Simulation summary

Calculations on the (10-14) surface of CaNbN2 (R-3m) with RPBE (remark: on (10−14), N next to Ca, H to N) yield a RPBE dissociative adsorption energy of NH3 (adjacent fragments) of -0.46 eV.

Calculations on the (100) surface plane of cubic perovskite SrFeO3 with RPBE (remark: on the FeO2 side of (100), N next to Fe, H to O) yield a RPBE dissociative adsorption energy of NH3 (adjacent fragments) of -0.18 eV.